Computed values

* Ag<sub>3</sub>Au<sub>2</sub>Pd<sub>4</sub> in C2/m, No. 12: EAM (force field) (remark: without LO-TO splitting) maximum zone-center phonon frequency (no LO-TO splitting) 183 1/cm
* C6H11F6N2P in P21/c: HSE06+D3(BJ) (remark: without LO-TO splitting) maximum zone-center phonon frequency (no LO-TO splitting) 3324 1/cm